Task: estimate the PET-OMAD-S (machine-learned potential) result for a (101)-oriented tetragonal FeCu2Al4 surface in #139 (7.6 Å film).
Answer: specific surface energy 1.58 J/m²

Task: estimate the r2SCAN+rVV10 result for a (101)-oriented tetragonal Ni3InAl2 surface in #123 (11.1 Å film).
Answer: specific surface energy 2.16 J/m²

Task: estimate the PBEsol result for a (110)-oriented monoclinic Ta8Nb3 surface in #12 (4.4 Å film).
Answer: specific surface energy 2.73 J/m²

Task: estimate the optB88-vdW result for the (100) surface of PdZn3 in I4/mmm (3.8 Å film) (remark: doubtful: it includes the strain energy of another functional's geometry).
Answer: specific surface energy 1.09 J/m²

Q: What does PBEsol give for the (11-20) surface of LaHg2 in P6/mmm (12.5 Å film)?
A: The specific surface energy is 0.99 J/m².

Task: estimate the PET-OMAD-S (machine-learned potential) result for a (11-20)-oriented hexagonal Nb4InB2P surface in #187 (8.2 Å film).
Answer: specific surface energy 2.67 J/m²

Q: What does HSE06 give for a (11-20)-oriented rhombohedral InGa3AsSb3 surface in #160 (6.5 Å film) (remark: doubtful: it includes the strain energy of another functional's geometry)?
A: The specific surface energy is 0.48 J/m².

Task: estimate the PBEsol result for the (10-10) surface of MgYAl in P63/mmc (13.1 Å film).
Answer: specific surface energy 1.53 J/m²

Task: estimate the PET-OMat-S (machine-learned potential) result for a (0001)-oriented hexagonal Mn3Ni surface in #194 (7.8 Å film).
Answer: specific surface energy 2.40 J/m²

Q: What does r2SCAN give for a (110)-oriented tetragonal MgLaYAg surface in #99 (7.9 Å film)?
A: The specific surface energy is 0.95 J/m².

Task: estimate the r2SCAN result for a (11-20)-oriented trigonal LaYZn2In2 surface in #164 (4.6 Å film).
Answer: specific surface energy 1.13 J/m²

Q: What does PET-OMAD-S (machine-learned potential) give for the (11-20) surface of NaCuBrI in P3m1 (10.8 Å film)?
A: The specific surface energy is 0.12 J/m².

Task: estimate the r2SCAN result for the (11-20) surface of Mo3Ru5 in P-6m2 (6.8 Å film).
Answer: specific surface energy 2.97 J/m²

Q: What does HSE06 give for a (10-10)-oriented trigonal La2PdAl6 surface in #164 (21.0 Å film) (remark: doubtful: it includes the strain energy of another functional's geometry)?
A: The specific surface energy is 0.99 J/m².

Task: estimate the rev-vdW-DF2 result for a (100)-oriented orthorhombic Pd3Au3Cu2 surface in #71 (7.8 Å film) (remark: doubtful: it includes the strain energy of another functional's geometry).
Answer: specific surface energy 1.71 J/m²

Q: What does SevenNet-0 (machine-learned potential) give for the (010) surface of NbRu3Ni2Al4 in Amm2 (4.2 Å film)?
A: The specific surface energy is 1.68 J/m².

Q: What does BEEF-vdW give for the (100) surface of Rh3Pt in I4/mmm (5.7 Å film) (remark: doubtful: it includes the strain energy of another functional's geometry)?
A: The specific surface energy is 2.18 J/m².

Q: What does r2SCAN give for a (110)-oriented tetragonal YSc8 surface in #139 (13.8 Å film)?
A: The specific surface energy is 1.24 J/m².

Task: estimate the EAM (force field) result for the (110) surface of TaMo2 in P4/mmm (9.0 Å film).
Answer: specific surface energy 2.15 J/m²

Task: estimate the PBEsol result for a (001)-oriented tetragonal TiNbAu surface in #129 (9.2 Å film).
Answer: specific surface energy 1.66 J/m²

Task: estimate the r2SCAN+rVV10 result for the (110) surface of half-Heusler VRuSb in F-43m (8.4 Å film).
Answer: specific surface energy 2.05 J/m²

Task: estimate the SG4 result for a (001)-oriented monoclinic SbP5 surface in #11 (10.8 Å film) (remark: doubtful: it includes the strain energy of another functional's geometry).
Answer: specific surface energy 0.40 J/m²

Q: What does rev-vdW-DF2 give for the (110) surface of HfZr3CN3 in P4mm (11.4 Å film) (remark: doubtful: it includes the strain energy of another functional's geometry)?
A: The specific surface energy is 1.83 J/m².

Task: estimate the PET-MAD-S 1.6 (machine-learned potential) result for a (100)-oriented tetragonal TaRh2Zn surface in #139 (6.1 Å film).
Answer: specific surface energy 2.30 J/m²